Calculated properties

HSE06 on r2SCAN geometries predicts that an In atom (bonded to 6 O; 3.12 Å from the defect) at an O vacancy holding one H (charge +1; as H on metal; the missing O was bonded to 3 In; nearest metals In at 2.1 Å, In at 2.2 Å, In at 2.3 Å, In at 3.1 Å and In at 3.2 Å) in In2O3 (amorphous) (remark: such values missed their lab check, which had only other elements; a learned potential made the glass) has a quadrupole coupling C_Q of ¹¹⁵In of -129 MHz.
ωB97M-V with measured sublimation enthalpies and rev-vdW-DF2's formation energy of the solid gives the reaction Co(acac)3(g) + 1/3 Si3H8(g) → CoSi(s) + 9/2 C2H4(g) + 6 CO(g) + 17/6 H2(g) (acac: acetylacetonate) (remark: this method missed its lab check) a reaction enthalpy at 298 K of 6.20 eV.
PBEsol predicts that anatase TiO2 with 1 Nd for Ti and 1 F for O in 16 formula units (lowest arrangement found, stress-free, space group P1) (remark: not checked against measurements) has a lowest zone-center optical phonon (48-atom cell, no LO-TO splitting) of 52 cm-1 and a highest zone-center optical phonon (48-atom cell, no LO-TO splitting) of 830 cm-1.
rev-vdW-DF2 with HSE06 band edges predicts that Zn on In's site in InAl3As4 (space group P-43m) (an ordered alloy, with the pure elements as reservoirs) (remark: not checked against measurements) has a formation energy with Fermi level in mid gap of -0.08 eV and a most stable charge with Fermi level in mid gap of -1 e.
ωB97M-V//r2SCAN+rVV10 predicts that the ligand transfer F* + AlCl(CH3)2 → CH3* + AlFCl(CH3), which hands CH3 to a top In atom (originally bonded to 6 F; already with 1 CH3 in place of as many F) on InF3(01-12) (1.17 nm² cell) (remark: r2SCAN+rVV10 missed its lab check on barriers; a higher saddle may lie on the way; a lower path may exist; other bonds change too; the barrier may be largely the molecule's release from another site) has a reverse barrier (from the adsorbed products) of 2.10 eV and an overall barrier (largest rise from any state to a later one, desorption included) of 2.33 eV.
ωB97M-V/SMD//B3LYP-D4 gives the first intermediate in the aqueous cleavage of the Si-O bond of Si(OH)2-O in the ring Si(OH)2O(SiH2O)3 (a cluster model of SiO2) by H3PO4 with H3O⁺ (3 further explicit waters, etchant at 1 mol/L, its parts already together, associative path; at this point: adduct) a Si-O Wiberg bond order (bond to the leaving group) of 0.70, an intrinsic atomic orbital charge on the central Si of 1.90 e and an intrinsic atomic orbital charge on the leaving O of -1.01 e.
r2SCAN gives a V_O–2H complex near the o-Hf0.5Zr0.5O2(100)/a-SiO2 interface (at a depth of 3.0 Å in orthorhombic Hf0.5Zr0.5O2, measured from interface 1) (remark: one site in one model; the same calculation in HSE06 missed its lab check) a transition level above valence band of orthorhombic Hf0.5Zr0.5O2 (+2/0) of 2.74 eV and a transition level above valence band of orthorhombic Hf0.5Zr0.5O2 (0/-1) of 4.31 eV.
HSE06 gives a Si vacancy with added H near the interface of Si4O5N2 on Si(001) (1.0 Å into the Si from interface 1) (remark: one site in one model; the passivant doesn't stay bonded at the defect) a net spin moment (charge state +2) of 1 μB, a length of the H atom's shortest bond, to N (charge state +2) of 1.029 Å, an intrinsic atomic orbital (IAO) charge of the H atom (charge state +2) of 0.31 e and a largest Hirshfeld spin of one atom, on Si (charge state +2) of 0.50 μB.